hybrid DFT (HSE06) predicts that As substituting for P in SrTiP2O8 [C2/c] (1 in 8) has a calculated widest gap near the Fermi level of 4.603 eV and a calculated gap between filled and empty levels of 4.603 eV. In the lab, undoped SrTiP2O8 (phase not stated) shows an optical gap of 3.6 eV (UV absorption edge, UV-Vis absorption).